Simulation summary

HSE06 on r2SCAN geometries predicts that an In atom (bonded to 5 O; 3.02 Å from the defect) at two interstitial H from a split H2 (charge 0; as one H on metal and a hydroxyl; the metals nearest to either H are In at 1.7 Å, Ga at 2.5 Å, In at 2.7 Å, In at 2.8 Å and In at 3.0 Å) in amorphous In-Ga mixed oxide with a molar In-to-Ga ratio of 2:1 (remark: such values missed their lab check, which had only other elements; a learned potential made the glass) has a ¹¹⁵In nuclear quadrupole coupling constant (C_Q) of 324 MHz.

r2SCAN gives an In atom (bonded to 6 O; 3.81 Å from the defect) at an O vacancy holding one H (charge -1; as H on metal; the missing O was bonded to 1 In, 1 Ga and 1 Zn; nearest metals Zn at 1.9 Å, Ga at 1.9 Å, In at 2.2 Å, Ga at 3.2 Å and In at 3.7 Å) in amorphous oxide with a metal composition of In:Ga:Zn = 3:2:1 (remark: such values missed their lab check, which had only other elements; a learned potential made the glass; metals trap two of the electrons, and in HSE06 such forms are almost never as stable as charge +1) a ¹¹⁵In nuclear quadrupole coupling constant (C_Q) of 266 MHz and an electric field gradient asymmetry parameter of 0.54.

HSE06 on r2SCAN geometries gives an In atom (bonded to 5 O and 1 H; to 5 O without the defect; 2.18 Å from the defect) at an O vacancy holding two H (charge 0; as two H on metals; the missing O was bonded to 3 In; nearest metals In at 2.0 Å, In at 2.1 Å, In at 2.2 Å, In at 3.3 Å and Zn at 3.3 Å) in amorphous In-Zn mixed oxide with a molar In-to-Zn ratio of 5:1 (remark: such values missed their lab check, which had only other elements; a learned potential made the glass) a ¹¹⁵In nuclear quadrupole coupling constant (C_Q) of 308 MHz.

LAK on r2SCAN geometries predicts that an In atom (bonded to 5 O at 2.06 to 2.30 Å) in amorphous In-Zn oxide (In:Zn = 2:1) (defect-free, quenched sample 7) (remark: such values missed their lab check, which had only other elements; a learned potential made the glass) has a ¹¹⁵In nuclear quadrupole coupling constant (C_Q) of 213 MHz.

r2SCAN gives an In atom (with a share of the trapped electrons; neighbours O at 2.15, 2.16 and 2.24 Å; nearest metal In at 2.85 Å; 2.09 Å from the defect) at an O vacancy holding one H (charge -1; as H on metal; the missing O was bonded to 3 In and 1 Zn; nearest metals In at 2.1 Å, In at 2.1 Å, Zn at 2.2 Å, In at 2.6 Å and Zn at 3.7 Å) in amorphous In-Ga-Zn oxide (In:Ga:Zn = 10:1:1) (remark: such values missed their lab check, which had only other elements; a learned potential made the glass; it may ionize in a larger cell; metals trap two of the electrons, and in HSE06 such forms are almost never as stable as charge +1; the sign means little, as η is near 1) a ¹¹⁵In nuclear quadrupole coupling constant (C_Q) of 330 MHz and an electric field gradient asymmetry parameter of 0.99.